DFT (r2SCAN) predicts that one additional F atom incorporated in an amorphous Ru₃₇Ta₃₇N₂₆ matrix (in one cell, at the highest saddle of the easiest endless path, with nearby atoms Ta 2.09, Ta 2.17, N 2.40 Å away) (remark: a learned potential made the glass) has a Bader charge QB of fluorine of -0.77 e, a rough estimate of the partial volume of fluorine of 10.3 Å3 and a maximum host-atom displacement (N atom) of 1.12 angstrom.

DFT (r2SCAN) gives F on O's site next to Sr on Hf's site in monoclinic HfO2 (P21/c) (charge -1, on the O site with 3 Hf at 2.04 to 2.14 Å, atom: F with 2 Hf at 2.07 to 2.20 Å, 1 Sr at 2.30 Å and 3 O at 2.43 to 2.67 Å, part of the defect) a net Bader charge on F in the ground state of -0.79 e.

DFT (r2SCAN) gives F on O's site next to Si on Y's site in cubic Y2O3 (Ia-3) (charge 0, on the Y site with 6 O at 2.25 to 2.33 Å, atom: F with 3 Y at 2.25 to 2.38 Å and 2 O at 2.82 to 2.83 Å, part of the defect) a net Bader charge on F in the ground state of -0.84 e.

DFT (r2SCAN) gives the (Y_Ca–V_Ca) defect complex in calcium fluoride (Fm3̄m) (charge -1, atom: F with 3 Ca at 2.25 Å, 2.6 Å from the defect) a net Bader charge on F in the ground state of -0.83 e and a Δq_Bader(F) relative to the pristine bulk of 0.02 e.

r2SCAN on r2SCAN+rVV10 geometries gives an F atom (bonded to Si of the surface) of reacted XeF2 (split into Xe (with no bond to the surface), CH3F (with CH3 from the slab, with no bond to the surface) and F (on Si)) on Si(111), with one CH3 on each top Si atom (coverage 0.87 per nm²) (remark: other products may be lower) a F Bader charge (ground state) of -0.89 e, a F Bader charge (core-hole state, incl. hole charge) of -0.08 e and a ΔN_Bader of the adsorbate (core-hole state minus ground state, overestimates charge transfer) of 0.19.

DFT (r2SCAN) gives an added F atom (bonded to 1 Al at 1.95 Å and 2 Hf at 2.28 to 2.30 Å; 1.8 Å into the amorphous HfO2 from the electrode's outer plane) at F on O's site (1.8 Å into the amorphous HfO2 from the electrode's outer plane) in a stack of amorphous HfO2 between Ti3AlC(001) electrodes (remark: one small model of the interface; the stack's own moments are left out) a F Bader charge (ground state) of -0.93 e and a number of electrons gained by the core-ionized atom in bands within ~1 eV of EF of 0.00.

r2SCAN on r2SCAN+rVV10 geometries gives a surface F atom (bonded to Si, and to Al of the adsorbate; level with the adsorbate-free surface's top heavy atom) beside intact adsorbed AlCl3 on β-Si₃N₄(0001) with 6.0 F and 6.0 NH per nm² (adsorbed at an areal density of 0.67/nm²) a F Bader charge (ground state) of -0.91 e and a F Bader charge (core-hole state, incl. hole charge) of -0.11 e.

r2SCAN on r2SCAN+rVV10 geometries predicts that an F atom (in F5W; bonded to W; one of 2 alike) of the adsorbed product of the step WF6 → WF5* + F* on MgO(100) (clean surface) (adsorbed at an areal density of 0.71/nm²) (remark: the product may have lower forms) has a F Bader charge (ground state) of -0.59 e, a F Bader charge (core-hole state, incl. hole charge) of 0.05 e, a ΔN_Bader of the adsorbate (core-hole state minus ground state, overestimates charge transfer) of 0.29 and a max–min spread in initial-state F 1s chemical shifts among like atoms of 0.10 eV.